Compound; Symmetry; Method; Formation energy [eV per atom]
Ba8 Ge1 O16 Si3; Pm, monoclinic; PBEsol; -2.95
Al1 Co2 Ga1; Fm-3m, cubic; TPSS; -0.49